We ran B2GP-PLYP-D3(BJ)//ωB97X-D3(BJ) on the gas-phase dissociation GaMeCl2 → GaCl2 + CH3 (remark: not checked against measurements) and found that its bond dissociation energy (BDE) at 0 K is 3.17 eV.
When the gas-phase dissociation NHiPr → iPr + NH (parent molecule: isopropylaminyl radical) is calculated with B2GP-PLYP-D3(BJ)//ωB97X-D3(BJ) (remark: not checked against measurements), the bond dissociation energy (BDE) at 0 K is 3.22 eV.
When the gas-phase dissociation GaMe2(NEtMe) → GaMe2 + NEtMe is calculated with PBE0-D3(BJ)//ωB97X-D3(BJ) (remark: not checked against measurements), the bond dissociation energy (BDE) at 0 K is 3.23 eV.
When the dissociation of gaseous AlI into Al and I atoms is calculated with PBE0-D3(BJ)//ωB97X-D3(BJ) (remark: not checked against measurements), the bond dissociation energy (BDE) at 0 K is 3.67 eV.
We ran B2GP-PLYP-D3(BJ)//ωB97X-D3(BJ) on the gas-phase dissociation B(CH2SiMe3)Cl2 → B(CH2SiMe3)Cl + Cl (remark: not checked against measurements) and found that its bond dissociation energy (BDE) at 0 K is 5.16 eV.
When the gas-phase dissociation RuCpCl(CO) → RuCpCl + CO is calculated with B2GP-PLYP-D3(BJ)//ωB97X-D3(BJ) (remark: not checked against measurements), the bond dissociation energy (BDE) at 0 K is 1.64 eV.
We ran r²SCAN-D4//ωB97X-D3(BJ) on the gas-phase dissociation Zr(OMe)4(OH2) → Zr(OMe)3(OH2) + OCH3 (remark: not checked against measurements) and found that its bond dissociation energy (BDE) at 0 K is 4.63 eV.
We ran ωB97M-V//ωB97X-D3(BJ) on the reaction W(O)H2(g) → W(O)H(g) + H(g) (remark: not checked against measurements) and found that its bond dissociation energy (BDE) at 0 K is 3.35 eV.